O-covered Mo(110) (0.50 ML, threefold sites, 2×1), C atom (in C9H17N2Zr; bonded to H, 2 C and Zr; one of 5 alike) of reacted ZrCp(NMe2)3 (split into C9H17N2Zr (on Mo and O) and C2H6N (on Mo)), adsorption density 0.89 nm⁻²; r2SCAN ΔSCF on r2SCAN+rVV10 geometries (remark: not checked against measurements; other products may be lower); core-level C 1s binding-energy shift (relative to C bonded to H, 2 C and Zr in gaseous ZrCp(NMe2)3, after adding the adsorbate-free surface's work function) 0.19 eV; initial-state part of the C 1s shift (relative to C bonded to H, 2 C and Zr in gaseous ZrCp(NMe2)3, after adding the adsorbate-free surface's work function) 1.75 eV; final-state (screening) part of the C 1s shift (relative to C bonded to H, 2 C and Zr in gaseous ZrCp(NMe2)3, after adding the adsorbate-free surface's work function) -1.56 eV
clean TiN(100) surface, C atom (in C9H17HfN2; bonded to H, 2 C and Hf; one of 5 alike) of the adsorbed product of the step HfCp(NMe2)3 → Hf(C5H5)(NMe2)2* + NMe2*, adsorption density 0.86 nm⁻²; r2SCAN ΔSCF on r2SCAN+rVV10 geometries (remark: not checked against measurements; the program warned about the relaxation's electronic state; the product may have lower forms); core-level C 1s binding-energy shift (relative to C bonded to H, 2 C and Hf in gaseous HfCp(NMe2)3, after adding the adsorbate-free surface's work function) -1.80 eV; initial-state part of the C 1s shift (relative to C bonded to H, 2 C and Hf in gaseous HfCp(NMe2)3, after adding the adsorbate-free surface's work function) 0.55 eV; final-state (screening) part of the C 1s shift (relative to C bonded to H, 2 C and Hf in gaseous HfCp(NMe2)3, after adding the adsorbate-free surface's work function) -2.35 eV
amorphous HfO₂ with 6.7 OH groups/nm², C atom (in C5HF6O2; bonded to H and 2 C) of reacted hexafluoroacetylacetone (enol) (split into C5HF6O2 (on Hf) and H (on O)), adsorption density 0.84 nm⁻²; r2SCAN ΔSCF on r2SCAN+rVV10 geometries (remark: not checked against measurements; one small patch, and a learned potential made the glass; other products may be lower); ΔBE(C 1s) vs. C bonded to H and 2 C in Hhfac(g) -2.43 eV; initial-state part of the C 1s shift (relative to C bonded to H and 2 C in gaseous Hhfac) -1.17 eV; final-state (screening) part of the C 1s shift (relative to C bonded to H and 2 C in gaseous Hhfac) -1.26 eV
Ir(111)-(2×2)-O (θ = 1/4, fcc sites), C atom (bonded to 3 H and C; one of 2 alike) of intact adsorbed acetylacetone (enol), adsorption density 0.98 nm⁻²; r2SCAN ΔSCF on r2SCAN+rVV10 geometries (remark: not checked against measurements; a bond of the surface opens); core-level C 1s binding-energy shift (relative to C bonded to 3 H and C in gaseous Hacac, 1.49 Å from its heavy neighbour, after adding the adsorbate-free surface's work function) -1.39 eV; initial-state part of the C 1s shift (relative to C bonded to 3 H and C in gaseous Hacac, 1.49 Å from its heavy neighbour, after adding the adsorbate-free surface's work function) 0.45 eV; final-state (screening) part of the C 1s shift (relative to C bonded to 3 H and C in gaseous Hacac, 1.49 Å from its heavy neighbour, after adding the adsorbate-free surface's work function) -1.84 eV